{"compound": "elemental silicon", "system": "rhodium interstitial, charge +1, spin 1, about Td symmetry, nucleus: Si with 4 Si at 2.36 to 2.40 Å and 1 Rh at 2.75 Å, 2.75 Å from the atom with the most spin, mean of 6 alike", "method": "PBEsol on HSE06 geometries", "remark": "not a gapped ground state in this method; rough, as it's sensitive to the k-mesh; the isotropic part lacks core polarization", "Fermi-contact hyperfine coupling a for silicon-29 [MHz]": -2.00, "anisotropic ²⁹Si hyperfine constant b (A∥ = a + 2b) [MHz]": -1.39}